Crystal  Space group  System  Theory  Remark  Result
AuIn$_{2}$Pd  P-3m1  (0001) in-plane biaxial strain of -3%  HSE06  -  lowest optical phonon at the zone centre (negative if imaginary) 91.38 cm⁻¹
CdMgO$_{2}$  R3m  P = 4 GPa  r²SCAN  -  lowest optical phonon at the zone centre (negative if imaginary) 78.97 cm⁻¹
Hg$_{4}$Pb$_{2}$S$_{3}$Se$_{3}$  P1  -  r²SCAN  -  computed smallest direct gap 1.577 eV
PtRu$_{2}$Ti  P4/mmm  lattice parameters set to TiPtNi$_{2}$ values  r²SCAN  -  resistivity times mean free path, ρλ (in the basal plane) 5.273 10⁻¹⁶ Ω m²; resistivity times mean free path, ρλ (along c) 6.043 10⁻¹⁶ Ω m²
Ag$_{2}$GaLuSe$_{4}$  I-4  -  r²SCAN  -  lowest optical phonon at the zone centre (negative if imaginary) 21.52 cm⁻¹
CFeMgNi$_{2}$  P4/mmm  -  r²SCAN  doubtful; without LO-TO splitting  top optical phonon 600 cm-1
Au$_{4}$Pt  I4/m  (100) in-plane biaxial strain of -0.75%  r²SCAN  -  volume 17 Å³/atom
BaNi$_{2}$P$_{2}$  I4/mmm  (001) in-plane biaxial strain of +1.2%  HSE06  -  density of states within about 0.2 eV of the Fermi level 0.450 states/eV per atom; energy relative to the unstrained cell 2.987 meV/atom; mean in-plane stress, positive in tension 2.272 GPa
Pt$_{7}$Zn  Fm-3m  -  BEEF-vdW  doubtful  density of states within about 0.2 eV of the Fermi level 1.168 states/eV per atom
Ga$_{2}$NiRh$_{3}$  Cmmm  -  HSE06  -  volume 13 Å³/atom
Ga$_{3}$PtSr  I4mm  -  r²SCAN  -  resistivity from phonons at 300 K (in the basal plane) 16.74 μΩ cm; resistivity from phonons at 300 K (along c) 23.00 μΩ cm; electron-phonon coupling constant λ 0.524; electrons' mean free path at 300 K 7.558 nm
CaSn$_{2}$  P-3m1  uniaxial [11-20] strain of +3%  PET-OMat-S (machine-learned potential)  -  energy relative to the unstrained cell 2.864 meV/atom; uniaxial stress, positive in tension 0.878 GPa